{"formula": "La-Mg-Sc compound La3Mg4Sc", "sg": "#123", "xc": "LDA", "density of states within about 0.2 eV of the Fermi level [states/eV per atom]": 1.045}
{"formula": "rocksalt yttrium monoselenide", "sg": "#225", "xc": "WC", "density of states within about 0.2 eV of the Fermi level [states/eV per atom]": 0.493, "mean Fermi velocity [10⁵ m/s]": 8.481}
{"formula": "VNi2Si2", "sg": "I4/mmm", "xc": "SevenNet-l3i5 (machine-learned potential)", "formation energy [eV/atom]": -0.34}
{"formula": "V-Pt compound V4Pt", "sg": "#69", "case": "at 12 GPa", "xc": "MACE-MPA-0 (machine-learned potential)", "shear modulus (Hill average) [GPa]": 61.66, "Young's modulus (Hill average) [GPa]": 171.3, "Poisson's ratio (Hill average)": 0.389, "longitudinal speed of sound in a polycrystal [km/s]": 5.795, "transverse speed of sound in a polycrystal [km/s]": 2.471, "elastic Debye temperature [K]": 352.6}